Computed values

the reaction CH2NC(CH3)NC* → CHNC(CH3)NC* + H* on Ru(10-15)
functional: harmonic transition-state theory on optB88-vdW//rev-vdW-DF2
remark: the same calculation in rev-vdW-DF2 missed its lab check on barriers
log10 kf(200 °C) in s⁻¹: 7.3
log10 kf(300 °C) in s⁻¹: 8.4
log10 kf(400 °C) in s⁻¹: 9.2
log10 kb (s⁻¹ per site, unit coverages) at 300 °C: 7.1